DFT results

Ta₀.₆Zr₀.₄O₂.₃ on a 4H-SiC substrate by r2SCAN with hybrid band edges (remark: a learned potential made the glass) => valence band offset (barrier for holes) 2.04 eV
SbTi on amorphous ZrO2 by r2SCAN with HSE06 band edges (remark: a learned potential made the glass; doubtful) => Schottky barrier height for holes 4.01 eV
Pt₃Cr deposited on SiO₂ by r2SCAN with HSE06 band edges (remark: a learned potential made the glass; doubtful) => Schottky barrier height for holes 4.31 eV
Pt₃Cr deposited on HfSiO₄ by r2SCAN with HSE06 band edges (remark: a learned potential made the glass; doubtful) => Schottky barrier height for holes 3.62 eV
AuLa deposited on SiO₂ by r2SCAN with HSE06 band edges (remark: a learned potential made the glass; doubtful) => Schottky barrier height for holes 5.98 eV
P63/mmc Zr(10-11) on Fm-3m PbSe(100) by r2SCAN+rVV10 with HSE06 band edges (remark: this method failed a lab check: a barrier's change between two metals on one substrate) => Schottky barrier height for holes 0.124 eV
Cmcm ZrSi(001) on R-3m Ge4As2Te7(0001) by r2SCAN+rVV10 with HSE06 band edges (remark: this method failed a lab check: a barrier's change between two metals on one substrate) => Schottky barrier height for holes 0.0938 eV
amorphous Ho0.7Si0.3O1.41N0.16 on 4H-SiC by r2SCAN with hybrid band edges (remark: a learned potential made the glass; 4f levels left out) => valence band offset (barrier for holes) 1.48 eV
Pt (111) (Fm-3m)/Bi₂Se₃ (0001) (R-3m) by r2SCAN+rVV10 with HSE06 band edges (remark: this method failed a lab check: a barrier's change between two metals on one substrate) => Schottky barrier height for holes 0.852 eV
NbRh deposited on Al₂O₃ by r2SCAN with HSE06 band edges (remark: a learned potential made the glass; doubtful) => Schottky barrier height for holes 4.17 eV
Al₀.₆Zn₀.₄O₀.₉₅N₀.₂₄ on a GaN substrate by r2SCAN with hybrid band edges (remark: a learned potential made the glass) => valence band offset (barrier for holes) 0.514 eV
Al₃Mo deposited on Al₂O₃ by r2SCAN with HSE06 band edges (remark: a learned potential made the glass; doubtful) => Schottky barrier height for holes 4.43 eV
Pt₃La deposited on Al₂O₃ by r2SCAN with HSE06 band edges (remark: a learned potential made the glass; doubtful) => Schottky barrier height for holes 4.16 eV
NbZr deposited on HfSiO₄ by r2SCAN with HSE06 band edges (remark: a learned potential made the glass; doubtful) => Schottky barrier height for holes 4.86 eV
Hf deposited on ZrO₂ by r2SCAN with HSE06 band edges (remark: a learned potential made the glass; doubtful) => Schottky barrier height for holes 4.18 eV
Ir₃Ta deposited on HfO₂ by r2SCAN with HSE06 band edges (remark: a learned potential made the glass; doubtful) => Schottky barrier height for holes 3.48 eV
Al₃Pb deposited on HfO₂ by r2SCAN with HSE06 band edges (remark: a learned potential made the glass; doubtful) => Schottky barrier height for holes 4.42 eV
RuSc on amorphous Al2O3 by r2SCAN with HSE06 band edges (remark: a learned potential made the glass; doubtful) => Schottky barrier height for holes 4.76 eV
Bi₃Pt deposited on SiO₂ by r2SCAN with HSE06 band edges (remark: a learned potential made the glass; doubtful) => Schottky barrier height for holes 5.27 eV
Zr (0001) contact to 1L Bi₂Se₃ by r2SCAN+rVV10 with HSE06 band edges (remark: the sheet didn't stay whole; this method failed a lab check: a barrier's change between two contacts, against spectra) => Schottky barrier height for holes 1.48 eV
Al₃Be deposited on ZrO₂ by r2SCAN with HSE06 band edges (remark: a learned potential made the glass; doubtful) => Schottky barrier height for holes 4.22 eV
Hf3Tl on amorphous ZrO2 by r2SCAN with HSE06 band edges (remark: a learned potential made the glass; doubtful) => Schottky barrier height for holes 4.17 eV
Ni3Pt on amorphous SiO2 by r2SCAN with HSE06 band edges (remark: a learned potential made the glass; doubtful) => Schottky barrier height for holes 4.72 eV
HfO₁.₂₂N₀.₅₂ on a GaN substrate by r2SCAN with hybrid band edges (remark: a learned potential made the glass) => valence band offset (barrier for holes) 0.183 eV
IrNb deposited on ZrO₂ by r2SCAN with HSE06 band edges (remark: a learned potential made the glass; doubtful) => Schottky barrier height for holes 3.70 eV
Pt3Mg on amorphous HfO2 by r2SCAN with HSE06 band edges (remark: a learned potential made the glass; doubtful) => Schottky barrier height for holes 3.33 eV
ReTa deposited on HfO₂ by r2SCAN with HSE06 band edges (remark: a learned potential made the glass; doubtful) => Schottky barrier height for holes 4.04 eV
Mo3Ti on amorphous ZrO2 by r2SCAN with HSE06 band edges (remark: a learned potential made the glass; doubtful) => Schottky barrier height for holes 3.92 eV
Ir3Sn on amorphous HfO2 by r2SCAN with HSE06 band edges (remark: a learned potential made the glass; doubtful) => Schottky barrier height for holes 3.38 eV
TiSi₃ deposited on Al₂O₃ by r2SCAN with HSE06 band edges (remark: a learned potential made the glass; doubtful) => Schottky barrier height for holes 4.21 eV
Hf3Al on amorphous HfSiO4 by r2SCAN with HSE06 band edges (remark: a learned potential made the glass; doubtful) => Schottky barrier height for holes 4.84 eV
PtRe deposited on HfO₂ by r2SCAN with HSE06 band edges (remark: a learned potential made the glass; doubtful) => Schottky barrier height for holes 3.38 eV